Calculated properties

Crystal, Case, Method, Remark, Reaction enthalpy at 298 K [eV]
overall reaction MoCl4(g) + 8 SiH2I2(g) = MoSi2(s) + 4 SiI4(g) + 2 SiCl2(g) + 8 H2(g), -, CCSD(T) with measured sublimation enthalpies and rev-vdW-DF2's formation energy of the solid, -, -2.55
the reaction Ru(Me-amd)2(CO)2(g) + Al(CH3)3(g) → RuAl(s) + 7/2 C2H4(g) + 4 HCN(g) + 2 CO(g) + 9/2 H2(g), "Me-amd: N,N'-dimethylacetamidinate", ωB97M-V with measured sublimation enthalpies and rev-vdW-DF2's formation energy of the solid, this method missed its lab check, 7.41
reaction Cu(acac)2(g) + 4 AlCl3(g) → Cu(s) + 4 AlCl(g) + 3 C2H2(g) + 4 CO(g) + 8 HCl(g), acac: acetylacetonate, ωB97M(2) with measured sublimation enthalpies, the same calculation in ωB97M-V missed its lab check, 23.79
reaction WO2Cl2(g) + 1/2 CH3CH2OH(g) → W(s) + CO2(g) + 2 HCl(g) + 1/2 H2O(g), -, ωB97M-V with measured sublimation enthalpies, this method missed its lab check, 0.75
the reaction 5 Mo(N(CH3)2)4(g) + 3/2 Si2H6(g) → Mo5Si3(s) + 29/2 HN(CH3)2(g) + 11/2 CH3NCH2(g), -, CCSD(T) with measured sublimation enthalpies and rev-vdW-DF2's formation energy of the solid, -, -9.05
reaction CoCp(CO)2(g) + 5 NH3(g) → Co(s) + 5 HCN(g) + 2 CO(g) + 15/2 H2(g), -, ωB97M(2) with measured sublimation enthalpies, the same calculation in ωB97M-V missed its lab check, 11.00
reaction Ni(EtCp)2(g) + 5 chd(g) → Ni(s) + 2 EtCpH(g) + 5 C6H6(g) + 4 H2(g), "EtCpH: 1-ethylcyclopentadiene, chd: 1,3-cyclohexadiene", ωB97M(2) with measured sublimation enthalpies, the same calculation in ωB97M-V missed its lab check, -1.06
"reaction of one TiI4, one SiCl4 and 4 H2, all in the gas phase, to give one solid TiSi plus 4 gaseous HCl and 4 gaseous HI", -, ωB97M(2) with measured sublimation enthalpies and rev-vdW-DF2's formation energy of the solid, the same calculation in ωB97M-V missed its lab check, 5.55